Simulation summary

[HSE06] Mo₄Se₃Te₅ (#6): calculated largest energy gap near the Fermi level = 0.986 eV, calculated occupied-unoccupied gap = 0.986 eV